DFT results

r²SCAN gives orthorhombic Cu1 Ni12 Rb1 Sb2 Zn9 in Pmm2, no. 25 a volume of 14.1 Å³/atom.
r²SCAN predicts that tetragonal Ni5 Pt1 Zn2 in P-4m2, no. 115 has a bulk modulus of 196 GPa.
r²SCAN predicts that the (021) surface of Mg2RhBeB5 in Pbam (remark: perhaps lowered by a distortion) has a surface energy of 1.65 J/m2.
r²SCAN gives hexagonal Hf3 N1 Si3 Ta1 W1 in P6322, no. 182 an energy of formation of -1.00 eV/atom.
r²SCAN gives trigonal Ba1 Cu2 Ge1 S4 in P3121, no. 152 an energy of formation of -0.97 eV/atom.
r²SCAN gives a (131) slab of orthorhombic Hf1 Lu1 N4 Ta1 in Cmc21, no. 36 a surface energy of 1.80 J/m2.
r²SCAN predicts that a (131) slab of monoclinic N6 Zr5 in C2/m, no. 12 has a work function of 2.60 eV.
HSE predicts that monoclinic Al2 Cu1 Na1 S4 in Pc, no. 7 has a calculated band gap of 3.58 eV.